Computed values

GGA-PBEsol run on (11-20) Sc2Au4ZnGa surface [R-3m, rhombohedral], 9.2-Å-thick slab finished: DOS near E_F (about ±0.2 eV) = 0.611 states/eV per atom
rVV10 run on NiTa2Se6 [C2/m, monoclinic], 2D sheet, 2-layer-thick film finished: DOS near E_F (about ±0.2 eV) = 0.199 states/eV per atom